{"formula": "tetragonal Rb₂VF₄", "sg": "I4/mmm", "case": "neutral F vacancy defect (next to 2 V), supercell size: 28 atoms, reference: pure elements", "xc": "hybrid DFT (HSE06)", "remark": "doubtful: it includes the strain energy of another functional's geometry", "formation energy [eV]": 6.47}
{"formula": "tetragonal Tl₂PtCl₅Br", "sg": "I4mm", "case": "neutral Br vacancy defect, supercell size: 36 atoms, reference: pure elements", "xc": "hybrid DFT (HSE06)", "formation energy [eV]": 1.22}
{"formula": "NiSn2", "sg": "Fm-3m", "case": "neutral H interstitial, 24-atom cell, Sn-rich", "xc": "SevenNet-l3i5 (machine-learned potential)", "formation energy [eV]": 0.82}
{"formula": "rhombohedral Sn₃Ge₇Si₆", "sg": "R3m", "case": "neutral Ge self-interstitial, supercell size: 48 atoms, reference: pure elements", "xc": "MACE-MPA-0 (machine-learned potential)", "formation energy [eV]": 2.29}
{"formula": "rhombohedral Ru", "sg": "R-3m", "case": "neutral single vacancy (site 2 of 2), supercell size: 36 atoms, reference: pure elements", "xc": "DFT (PBEsol)", "formation energy [eV]": 2.89}
{"formula": "tetragonal Ti₂MnPt₂PdAl₂", "sg": "P-4m2", "case": "neutral Pt on the Pd site, supercell size: 32 atoms, reference: pure elements", "xc": "hybrid DFT (HSE06)", "remark": "doubtful: it includes the strain energy of another functional's geometry", "formation energy [eV]": -0.29}
{"formula": "tetragonal NbPt₆Ga", "sg": "P4/mmm", "case": "neutral Pt vacancy defect (next to 4 Ga and 8 Pt), supercell size: 32 atoms, reference: pure elements", "xc": "MS-B86bl", "remark": "doubtful: it includes the strain energy of another functional's geometry", "formation energy [eV]": 1.35}
{"formula": "orthorhombic In₂GaAl₄P₇", "sg": "Imm2", "case": "neutral In vacancy defect, supercell size: 28 atoms, reference: pure elements", "xc": "TM", "remark": "doubtful: it includes the strain energy of another functional's geometry", "formation energy [eV]": 4.16}
{"formula": "TiW2NbSe8", "sg": "P-6m2", "case": "neutral Ti-on-W antisite, 36-atom cell, from the pure elements", "xc": "hybrid DFT (HSE06)", "remark": "doubtful: it includes the strain energy of another functional's geometry", "formation energy [eV]": -0.89}
{"formula": "monoclinic CrWN₂", "sg": "Cm", "case": "neutral N self-interstitial, supercell size: 32 atoms, reference: pure elements", "xc": "SevenNet-l3i5 (machine-learned potential)", "formation energy [eV]": 1.81}
{"formula": "orthorhombic PdGeS", "sg": "Pca2₁", "case": "neutral Ge vacancy defect, supercell size: 24 atoms, reference: pure elements", "xc": "DFT (PBEsol)", "formation energy [eV]": 3.11}
{"formula": "rhombohedral CaAgF₃", "sg": "R3c", "case": "neutral Ca vacancy defect, supercell size: 30 atoms, reference: pure elements", "xc": "hybrid DFT (HSE06)", "remark": "doubtful: it includes the strain energy of another functional's geometry", "formation energy [eV]": 11.25}